Simulation summary

With r²SCANh, we obtain for trirutile ZnTa2O6 a formation energy of -2.81 eV/atom.
With PBEsol, we obtain for MgTi2N3 (C2/m) a formation energy of -1.62 eV/atom.
With r²SCAN, we obtain for LiHo2O3 (Immm) a formation energy of -3.18 eV/atom.
Calculations on Pb2WO5 (C2/m) with r²SCAN+U yield a formation energy of -1.84 eV/atom.
Calculations on La6Al16Sn16Sb21 (P-3m1) with r²SCAN yield a formation energy of -0.41 eV/atom.
With LDA, we obtain for U2Mo (P6/mmm) a formation energy of 0.03 eV/atom.
Calculations on KNaTa2Si4O14 (Pc) with r²SCAN yield a formation energy of -2.98 eV/atom.
With r²SCAN, we obtain for YRu3B2 (P6/mmm) a formation energy of -0.51 eV/atom.